{"compound": "GaAlSTeSe", "space_group": "P1", "system": "ordered P1 structure with 36% unlike-atom pairs", "method": "PET-OMAD-S (machine-learned potential)", "ΔHf [eV/atom]": -0.60}